Calculated properties

When Sr substituting for Mg in MgBeSn2As4 (space group I-4) (1 in 4) is calculated with PBEsol, the computed largest eigenvalue gap in the neighborhood of the Fermi level is 0.302 eV and the computed ε(lowest unoccupied) − ε(highest occupied) is 0.302 eV.
When neutral V(Be) in BeCu₂Cl₄ (space group I4̄2m, tetragonal) (35-atom cell) is calculated with HSE06, the computed largest eigenvalue gap in the neighborhood of the Fermi level is 3.487 eV, the computed ε(lowest unoccupied) − ε(highest occupied) is 0.287 eV, the total magnetic moment per cell is 2 μ_B and the highest spin magnetic moment among all atomic sites is 0.188 μ_B.